Calculated properties

amorphous Y2Si2O7, reaction Y-O + HF → Y-F + H-O of one molecule with one Y-O bond, at one 2.22 Å bond picked as typical, with the attacked Y bonded to 7 O, and the leaving O to 1 Si and 2 Y at angles of 100° and 131° to the bond, before the molecule comes by r2SCAN+rVV10 (remark: a learned potential made the glass) → partial charge of the attacked yttrium from Bader analysis 2.28 e, net Bader charge on the departing O -1.57 e
bare W(110) slab, reaction Mo(CO)6 → Mo(CO)6* (between the inhibitors) at a full inhibitor layer of butyl(dimethylamino)dimethylsilane (bound by SiMe2(nBu)(NMe2) → SiC8H20N* + ½ H2; 2.0 per nm²), at a gas pressure of 10 Pa, in a 1.48 nm² simulation cell by transition-state theory on optB88-vdW//r2SCAN+rVV10 (remark: not checked against measurements; from a constrained structure, not a true saddle; the inhibitors move aside, over an unknown barrier; the top may be a constrained point on the way into the layer; with estimated vibrations) → activation energy of the reaction from the adsorbed state, from the local Arrhenius slope at 250 °C 1.87 eV, log10 of the rate constant from the adsorbed state in s⁻¹ at 250 °C -7.6, log10 of the rate constant of the reverse reaction in s⁻¹ at 250 °C -27.0, log10 of the reaction probability at 250 °C -18.1
gas-phase reaction IrCp(CO)(NMe3) → IrCp(NMe3) + CO by a collision-limit estimate on PBE0-D3(BJ) (remark: not checked against measurements; a species has a lower, rearranged form) → common logarithm of an upper bound on the high-pressure-limit rate constant in s⁻¹ at 200 °C -13.3, common logarithm of an upper bound on the high-pressure-limit rate constant in s⁻¹ at 300 °C -7.7, common logarithm of an upper bound on the high-pressure-limit rate constant in s⁻¹ at 400 °C -3.7
rhombohedral yttrium oxyfluoride, Sb-on-Y substitution, Δμ_i = 0 for all elements, relative to the elemental phases by rev-vdW-DF2 with HSE06 band edges (remark: not checked against measurements) → midgap formation energy 6.76 eV, ground-state defect charge for E_F − E_V = E_g/2 0.00 e
H-transfer step from adsorbed CH3CH2CH2 to the Ru(10-11) surface, CH3CH2CH2* → CH3CHCH2* + H* by rev-vdW-DF2 → TS C···H distance (bond cleavage) 1.51 Å, abs(ν_imag) at the TS, rigid slab 861 cm⁻¹, net QTAIM charge on the adsorbate in the transition state -0.26 e, zero-point energy correction to the forward activation energy -0.11 eV
gaseous SiMe2(NMe2), name: (dimethylamido)dimethylsilicon by binary-encounter-Bethe (BEB) theory on Hartree-Fock orbitals with an ωB97M-V threshold (remark: not checked against measurements) → total ionisation cross section σ_ion for 50 eV electrons 16.3 Å², total ionisation cross section σ_ion for 70 eV electrons 17.1 Å², total ionisation cross section σ_ion for 100 eV electrons 16.5 Å², total ionisation cross section σ_ion for 200 eV electrons 12.9 Å², total ionisation cross section σ_ion for 500 eV electrons 7.44 Å², total ionisation cross section σ_ion for 1000 eV electrons 4.48 Å²
amorphous Al2O3 surface with an OH density of 7.2 nm⁻², reaction O-[C4H12NSi]* + MoF6 → O-MoF5* + [C4H12NSi]F at a full inhibitor layer of bis(dimethylamino)dimethylsilane (bound by SiMe2(NMe2)2 + H* → SiC4H12N* + C2H7N; 1.8 per nm²), at a gas pressure of 10 Pa, in a 1.11 nm² simulation cell by transition-state theory on HSE06-D3(BJ)//r2SCAN+rVV10 (remark: not checked against measurements; an unconfirmed saddle; its electronic state is in doubt; one patch of a glass that a learned potential made; the slab has a lower form; with estimated vibrations) → log10(net TOF / s⁻¹) at 250 °C, without competing reactions 0.9, log10(net TOF / s⁻¹) at 400 °C, without competing reactions 0.6, log10(net TOF / s⁻¹) at 550 °C, without competing reactions 0.4
F occupying the oxygen site in a-InGaZnO4, at an O site originally bonded to Ga at 1.93 Å, Zn at 1.95 Å, Ga at 1.97 Å, Fermi level at the conduction band minimum, against ½F2 and ½O2 by HISS (remark: a learned potential made the glass; not checked against measurements; one site in one model) → E^f (q = +1) -1.47 eV